Simulation summary

formula	system	method	remark	result
reaction Cu(hfac)(cod)* + O* → Cu(CF3C(O)CC(CF3)O)(cod)* + OH* on Cu(111)	cod: 1,5-cyclooctadiene, hfac: hexafluoroacetylacetonate	harmonic transition-state theory on rev-vdW-DF2	this method missed its lab check on barriers; the barrier may be too low, as DFT didn't follow the whole path	log10(kf/s⁻¹) at 200 °C, per site at unit coverages 9.4; log10(kf/s⁻¹) at 300 °C, per site at unit coverages 10.0; log10(kf/s⁻¹) at 400 °C, per site at unit coverages 10.4; base-10 logarithm of the per-site reverse rate constant in s⁻¹ at 300 °C and unit coverages 7.3
the reaction Mo((CH3)3CN)2Cl2* + AlH3* → Mo((CH3)3CN)2Cl* + AlH3Cl* on Mo(110)	-	harmonic transition-state theory on RPBE//rev-vdW-DF2	a lower path, on which other bonds change too, may exist; the barrier may be far too high, as the path may not begin at the reactant's lowest pose	log10(kf/s⁻¹) at 200 °C, per site at unit coverages 0.4; log10(kf/s⁻¹) at 300 °C, per site at unit coverages 2.3; log10(kf/s⁻¹) at 400 °C, per site at unit coverages 3.7
CH₃OH* → CH₂OH* + H* on Ru(10-11)	-	harmonic transition-state theory on optB88-vdW//rev-vdW-DF2	the same calculation in rev-vdW-DF2 missed its lab check on barriers	base-10 logarithm of the forward reaction rate constant in s⁻¹ at 200 °C 6.7; base-10 logarithm of the forward reaction rate constant in s⁻¹ at 300 °C 7.6; base-10 logarithm of the forward reaction rate constant in s⁻¹ at 400 °C 8.2; base-10 logarithm of the per-site reverse rate constant in s⁻¹ at 300 °C and unit coverages 5.1; reactive sticking coefficient at 300 °C (log10) -1.4
reaction Ir(EtCp)(chd)* → Ir(cyclo[CH2CHCHCHCHCH])(EtCp)* + H* on Ir(111)	chd: 1,3-cyclohexadiene	harmonic transition-state theory on optB88-vdW//rev-vdW-DF2	the same calculation in rev-vdW-DF2 missed its lab check on barriers	base-10 logarithm of the forward reaction rate constant in s⁻¹ at 200 °C 8.7; base-10 logarithm of the forward reaction rate constant in s⁻¹ at 300 °C 9.6; base-10 logarithm of the forward reaction rate constant in s⁻¹ at 400 °C 10.2; base-10 logarithm of the per-site reverse rate constant in s⁻¹ at 300 °C and unit coverages -12.5; reactive sticking coefficient at 300 °C (log10) 0.0
reaction Rh(CH₂CHCH₂)* + H* → Rh* + CH₃CHCH₂* on Rh(211)	-	harmonic transition-state theory on RPBE//rev-vdW-DF2	-	log10(kf/s⁻¹) at 200 °C, per site at unit coverages 6.8; log10(kf/s⁻¹) at 300 °C, per site at unit coverages 7.8; log10(kf/s⁻¹) at 400 °C, per site at unit coverages 8.6; base-10 logarithm of the per-site reverse rate constant in s⁻¹ at 300 °C and unit coverages 10.0
reaction TiCpCl3* → TiCpCl2* + Cl* on Al-terminated γ-TiAl(110)	-	harmonic transition-state theory on optB88-vdW//rev-vdW-DF2	the same calculation in rev-vdW-DF2 missed its lab check on barriers; only an estimate, as no saddle converged	base-10 logarithm of the forward reaction rate constant in s⁻¹ at 200 °C 9.9; base-10 logarithm of the forward reaction rate constant in s⁻¹ at 300 °C 10.2; base-10 logarithm of the forward reaction rate constant in s⁻¹ at 400 °C 10.4; base-10 logarithm of the per-site reverse rate constant in s⁻¹ at 300 °C and unit coverages 4.6; reactive sticking coefficient at 300 °C (log10) 0.0
CCN* → C2* + N* on the Si-terminated CoSi₂(111) surface	-	harmonic transition-state theory on optB88-vdW//rev-vdW-DF2	the same calculation in rev-vdW-DF2 missed its lab check on barriers; the surface itself rearranges	base-10 logarithm of the forward reaction rate constant in s⁻¹ at 200 °C 0.3; base-10 logarithm of the forward reaction rate constant in s⁻¹ at 300 °C 2.5; base-10 logarithm of the forward reaction rate constant in s⁻¹ at 400 °C 4.0; base-10 logarithm of the per-site reverse rate constant in s⁻¹ at 300 °C and unit coverages 8.9
breakup of surface-bound SiH₂ into surface-bound SiH and H fragments on (021)-oriented, Si-terminated C49 TiSi₂ (crystal axes chosen so that a < c < b)	-	harmonic transition-state theory on rev-vdW-DF2	this method missed its lab check on barriers	base-10 logarithm of the forward reaction rate constant in s⁻¹ at 200 °C 11.7; base-10 logarithm of the forward reaction rate constant in s⁻¹ at 300 °C 12.0; base-10 logarithm of the forward reaction rate constant in s⁻¹ at 400 °C 12.2; base-10 logarithm of the per-site reverse rate constant in s⁻¹ at 300 °C and unit coverages 7.4